Crystal & Case & Method & Remark & Energy required for desorption of the etch product [eV] \\
\hline
m-HfO$_2$($\bar{1}$11) fluorinated to 18.3 F per nm² & reaction Hf(CF3COO)4* → Hf vacancy + Hf(CF3COO)4(g) at a top Hf atom (originally bonded to 6 F; already out on the surface, 6.3 Å from its lattice site), with surface reconstruction, 1.31 nm² surface cell & rev-vdW-DF2//r2SCAN+rVV10 & not checked against measurements; crowded by its periodic images; includes a rearrangement of the surface; the surface has many rebuilt forms, and lower ones may exist; the surface is metastable, as it has a lower form & 3.75 \\
α-AlF$_3$, (11$\bar{2}$0) surface & reaction Al(py)2* + 3 F* → Al vacancy + AlF3(py)2(g) (py = pyridine) at a top Al atom (originally bonded to 5 F), cell area 1.39 nm² & RPBE//r2SCAN+rVV10 & not checked against measurements; a state may be metastable & 1.35 \\